At the transition-state theory on optB88-vdW//r2SCAN+rVV10 level, the reaction Ru(chd)(CO)2* + H2 → Ru(chd)(CO)2(H2) (which leaves the surface) on amorphous Si3N4 with 4.3 NH2 and 4.3 NH per nm², carrying the product of Ru(chd)(CO)3 → Ru(chd)(CO)2* + CO (surface cell area 1.16 nm², p = 10 Pa) (remark: not checked against measurements; its edge-sharing tetrahedra may be unusually reactive; one patch of a glass that a learned potential made; the slab has a lower form) shows a kB T² d ln k/dT for the reaction from the adsorbed state at 250 °C of 0.84 eV, a log10 of the rate constant from the adsorbed state in s⁻¹ at 250 °C of 4.4, a log10 of the back-reaction rate constant in s⁻¹ at 250 °C of 9.5, an Ea for desorption of the gaseous product (Arrhenius, 250 °C) of 0.67 eV, a log10 k_des (k_des in s⁻¹) for the gaseous product at 250 °C of 11.2 and a log10 of the reactive sticking coefficient at 250 °C of -7.6. According to transition-state theory on optB88-vdW//r2SCAN+rVV10, the reaction O-H* + HfCp(NMe2)3 → O-Hf(C5H5)(NMe2)2* + HNMe2 (HfCp(NMe2)3 = (cyclopentadienyl)tris(dimethylamido)hafnium) at a full inhibitor layer of pivalic acid (bound by tBuCOOH + OH* → C5H9O2* + H2O; 2.8 per nm²), less one molecule per cell, on amorphous SiO2 film surface with an areal OH density of 4.1/nm² (surface cell area 1.45 nm², p = 10 Pa) (remark: not checked against measurements; an unconfirmed saddle; one patch of a glass that a learned potential made; the slab has a lower form; with estimated vibrations) has a kB T² d ln k/dT for the reaction from the adsorbed state at 250 °C of 0.82 eV, a log10 of the rate constant from the adsorbed state in s⁻¹ at 250 °C of 2.6, a log10 of the back-reaction rate constant in s⁻¹ at 250 °C of 11.9 and a log10 of the reactive sticking coefficient at 250 °C of -4.2.